Computed values

r2SCAN+U gives Na2Fe3(PO4)3 [C2/c, No. 15] an electron density of states mass of 13 m_e, an effective density of conduction states at 300 K of 1.2e+21 per cm³, a distance to the next conduction band of its spin of 0.01 eV, a hole mass of 15 m_e, a hole density of states mass of 11 m_e and an effective density of valence states at 300 K of 8.9e+20 per cm³. r2SCAN+rVV10 predicts that Cs2NaInP2 [Ibam, No. 72] has an electron density of states mass of 0.71 m_e, an effective density of conduction states at 300 K of 1.5e+19 per cm³, a distance to the next conduction band of 0.10 eV, a hole mass of 1.2 m_e, a hole density of states mass of 1.6 m_e and an effective density of valence states at 300 K of 5.2e+19 per cm³. r²SCAN gives La4MnOS6 [P63mc, No. 186] an electron density of states mass of 4.2 m_e, an effective density of conduction states at 300 K of 2.2e+20 per cm³, a distance to the next conduction band of its spin of 0.00 eV, a hole mass of 1.7 m_e, a hole density of states mass of 2.9 m_e and an effective density of valence states at 300 K of 1.3e+20 per cm³. r²SCAN predicts that monoclinic barium magnesium disilicate has an electron density of states mass of 0.47 m_e, an effective density of conduction states at 300 K of 8e+18 per cm³, a distance to the next conduction band of 0.73 eV, a hole mass of 5.1 m_e, a hole density of states mass of 6.4 m_e and an effective density of valence states at 300 K of 4.1e+20 per cm³. r2SCAN+U predicts that KMoF6 [Immm, No. 71] has an electron density of states mass of 14 m_e, an effective density of conduction states at 300 K of 1.3e+21 per cm³, a distance to the next conduction band of its spin of 0.00 eV, a distance to the conduction bottom of the other spin of 0.53 eV, a hole density of states mass of 15 m_e and an effective density of valence states at 300 K of 1.4e+21 per cm³. r²SCAN predicts that BaSi(AsO4)2 [C2/m, No. 12] has an electron density of states mass of 0.49 m_e, an effective density of conduction states at 300 K of 8.5e+18 per cm³, a distance to the next conduction band of 1.50 eV, a hole mass of 2.4 m_e, a hole density of states mass of 6.1 m_e and an effective density of valence states at 300 K of 3.8e+20 per cm³. r²SCAN gives pyrochlore Tm2Ru2O7 an electron density of states mass of 1.2 m_e, an effective density of conduction states at 300 K of 3.2e+19 per cm³, a distance to the next conduction band of its spin of 0.28 eV, a hole mass of 2.0 m_e, a hole density of states mass of 1.9 m_e and an effective density of valence states at 300 K of 6.4e+19 per cm³. r2SCAN+rVV10 predicts that CaAl4Se7 [Pmn21, No. 31] has an electron density of states mass of 0.53 m_e, an effective density of conduction states at 300 K of 9.6e+18 per cm³, a distance to the next conduction band of 0.11 eV, a hole mass of 2.2 m_e, a hole density of states mass of 4.4 m_e and an effective density of valence states at 300 K of 2.3e+20 per cm³.